Calculated properties

We ran HSE on Hf2GaP (space group Cmcm) and found that its calculated VBM–CBM gap is 0.00 eV. We ran mBEEF on TiHfCN (space group P-6m2) and found that its electronic DOS in a window of about ±0.2 eV centered on the Fermi energy is 0.301 states/eV per atom. When L12 trinickel aluminide (under uniaxial strain of +1% in the [001] direction) is calculated with HSE (remark: without LO-TO splitting), the maximum zone-center phonon frequency (no LO-TO splitting) is 334 cm⁻¹. When ZnHg2MgS4 (space group I-42m) is calculated with PET-OMat-S (machine-learned potential), the average volume per atom is 24.1 Å³/atom. We ran r²SCAN on KNbCl6 (space group R-3) (at 8 GPa) and found that its static εr is 9.4. When Li5NBr2 (space group Immm) (at 12 GPa) is calculated with GGA-PBEsol, the min. optical phonon freq. at Γ (imag. as negative) is 101.4 cm⁻¹, the mean electronic dielectric constant ε∞ is 4.318 and the polarization-averaged long-wavelength refractive index is 2.078. When ZnMg4S2Se3 (space group Imm2) (+1.5% biaxial (001) strain at constant perpendicular cell length) is calculated with r²SCAN, the ⟨dNN⟩ is 2.475 angstrom, the shortest Se–X distance (X in the first shell) is 2.504 angstrom and the maximum first-shell Se–neighbour separation r_max is 2.599 angstrom. When InAl3P2Sb2 (space group Cm) (+1% biaxial strain in the (001) plane) is calculated with HSE (remark: without LO-TO splitting), the maximum zone-center phonon frequency (no LO-TO splitting) is 421 cm⁻¹. We ran HSE on ordered MgTe0.25Se0.75 (space group Pm-3m) (+2% biaxial (111) strain at constant perpendicular cell length) (remark: without LO-TO splitting) and found that its maximum zone-center phonon frequency (no LO-TO splitting) is 248 cm⁻¹. When MgCdZn3S5 (space group R3m) (-1% uniaxial strain along [1-100]) is calculated with HSE, the calculated VBM–CBM gap is 2.86 eV. We ran SevenNet-0 (machine-learned potential) on BaSrCu3O5 (space group Amm2) and found that its average volume per atom is 14.6 Å³/atom. We ran MACE-MPA-0 (machine-learned potential) on Ca2PF (space group Pmmn) (+3% biaxial strain in the (001) plane, other dimensions held) and found that its strain energy is 14.91 meV per atom and its average in-plane stress (tensile positive) is 3.462 GPa. We ran rVV10 on ordered ZrS1.5Te0.5 (space group Pmn21) and found that its min. optical phonon freq. at Γ (imag. as negative) is 16.27 cm⁻¹. We ran r²SCAN on Ge5Si2C (space group P3m1) (under uniaxial strain of -0.75% in the [11-20] direction) and found that its a is 3.789 angstrom, its unit-cell edge length c is 12.44 angstrom, its density ρ is 4.655 g/cc, its ⟨dNN⟩ is 2.226 angstrom, its shortest Ge–X distance (X in the first shell) is 2.255 angstrom and its maximum first-shell Ge–neighbour separation r_max is 2.461 angstrom. We ran r²SCAN on InPd2Ca2 (space group Immm) (keeping the Ca2Pd2Ag lattice) and found that its ⟨dNN⟩ is 2.808 angstrom and its mean distance d_avg of the 4 nearest atoms from the In site is 2.714 angstrom. When Al2CuAgSe4 (space group I-42m) is calculated with GGA-PBEsol (remark: doubtful), the mean electronic dielectric constant ε∞ is 8.267, the Tr(κL)/3 at room temperature is 2.546 W m-1 K-1, the lattice thermal conductivity κ⊥ (normal to c) at room temperature is 2.868 W m-1 K-1, the lattice thermal conductivity parallel to c (300 K) is 1.902 W m-1 K-1, the average lattice thermal conductivity of the isotopically pure crystal at room temperature is 2.571 W m-1 K-1 and the polarization-averaged long-wavelength refractive index is 2.875. When WVS2Se2 (space group Cm) is calculated with r2SCAN+rVV10, the mean distance d_avg of the 6 nearest atoms from the V site is 2.419 angstrom. We ran GGA-PBEsol on LaAuZn2Ge (space group Imm2) and found that its E_form is -0.57 eV per atom. We ran GGA-PBEsol on BaHf2As2 (space group I4/mmm) and found that its resistivity ρ at 300 K is 41.9 μΩ-cm. When Mg2HgSSe2 (space group P3m1) is calculated with GGA-PBEsol, the B0 is 51 GPa. We ran HSE on BeCs4P2 (space group R-3m) and found that its calculated VBM–CBM gap is 1.67 eV. When AgAuZrMg (space group F-43m) is calculated with PET-OMat-S (machine-learned potential), the modulus of rigidity (Hill average) is 30.58 GPa, the aggregate Young's modulus Y (VRH) is 83.07 GPa, the c11 is 119.5 GPa, the c12 is 86.74 GPa, the c44 is 46.44 GPa and the Poisson's ratio (Voigt–Reuss–Hill average) is 0.358. When Ag3Cu5 (space group Amm2) is calculated with GGA-PBEsol, the electronic DOS in a window of about ±0.2 eV centered on the Fermi energy is 0.328 states/eV per atom. When Cu2Ag (space group Cmcm) is calculated with r2SCAN+SOC, the average volume per atom is 13.5 Å³/atom.